Calculated properties

| Crystal | Symmetry | Theory | Result |
|---|---|---|---|
| C₈H₂₀N₂NiO₆ | P2₁/c, no. 14 | r²SCAN+rVV10 | 300 K effective density of valence-band states NV 3.4e+20 cm^-3; energy separation to the next valence band of the same spin 0.00 eV; ΔE to VB top of opposite spin 0.62 eV |
| Lu(CO₃)(OH) | P2₁2₁2₁, no. 19 | r2SCAN | shortest H–O distance 0.97 angstrom; shortest C–O distance 1.27 angstrom; shortest Lu–O distance 2.21 angstrom |
| VTaCa₂O₆ | P1̄, no. 2 | r²SCAN+U shifted to the HSE06 gap | calculated blueshift of the absorption onset from the bandgap 1.84 eV; photon energy hν at the 10 per micron onset of direct absorption 4.38 eV; optical absorption coefficient for vertical transitions at a wavelength of 589 nm 0.00 per μm; theoretical maximum power conversion efficiency of a 0.5 μm thick solar cell from direct absorption 3.9 % |
| Mg2CoH5 | P4/nmm | r2SCAN | valence-band hole effective mass within the ab plane 2.5 m_e; c-axis hole effective mass 1.8 m_e |
| InAu₄Ag₂ | I4/mmm, no. 139 | r2SCAN | number of 5p electrons per indium atom in filled states 2.1; occupied In 5p band centre relative to EF -3.74 eV |
| Cs₂H₂Po | C2/c, no. 15 | r²SCAN+rVV10 | formation energy from the elements -0.69 eV per atom |
| Ir₈Y₃B₆ | Fmmm, no. 69 | r2SCAN | Im ε_inter at ħω = 3 eV 15; Im ε_inter at ħω = 5 eV 9.5 |
| Ir₂Ti | Cmmm, no. 65 | r2SCAN | average Bader charge of Ti 1.58 e; average Bader charge of Ir -0.79 e |
| Cs3Sc3ZrTe8 | R-3m | r²SCAN+rVV10 | zz component of the Cs electric-field-gradient tensor in its principal axis system -11.6 ×10²¹ V/m²; asymmetry parameter η of the Cs EFG tensor 0.59; magnitude of the Cs quadrupole coupling constant 0.961 MHz; highest nuclear quadrupole resonance frequency of cesium 0.198 MHz; zz component of the Sc electric-field-gradient tensor in its principal axis system 0.59 ×10²¹ V/m²; asymmetry parameter η of the Sc EFG tensor 0.90 |
| NpNiBiO₆ | P3̄1c, no. 163 | r²SCAN+U | formation energy from the elements -1.89 eV per atom |
| Ba2ZnSn3 | Pmm2 | r2SCAN | interband ε2 averaged over 800–2500 nm 17 |
| Ni5AlAs2 | Immm | r2SCAN | shortest Ni–As distance 2.31 angstrom; shortest Ni–Al distance 2.50 angstrom |
| AuBiO₂ | C2/m, no. 12 | r2SCAN | V/N 18.1 Å³ per atom |
| C₄H₅AgN₂ | P2₁/c, no. 14 | r²SCAN+rVV10 | B/G ratio 1.65; longitudinal sound velocity vL 4.05 km/s; shear wave velocity 2.34 km/s; average sound velocity 2.60 km/s; Debye temperature 363 K; lower limit of lattice thermal conductivity 1.1 W/(m K) |
| PdHfSi | Pnma, no. 62 | r2SCAN | DOS(EF) (with SOC) 0.06 per eV per atom |
| Pt₃BaGe₂ | C2/m, no. 12 | r2SCAN | D(EF) 0.40 per eV per atom |